In₃PbRu₂ (#51) | OFR2 | density of states within about 0.4 eV of the Fermi energy 0.591 states/eV per atom
Au₄In₃Sb₂Sn₃ (#160), -0.5% (0001) biaxial strain | HSE06 | density of states within about 0.4 eV of the Fermi energy 0.375 states/eV per atom
FeZn₁₃ (#12), +2.4% (001) biaxial strain | HSE12s | density of states within about 0.4 eV of the Fermi energy 0.210 states/eV per atom
Cu₃Fe₂Ge (#194) | OFR2 | density of states within about 0.4 eV of the Fermi energy 0.574 states/eV per atom | spin polarization around the Fermi energy -42.41 % | highest spin moment of any atom 2.753 μB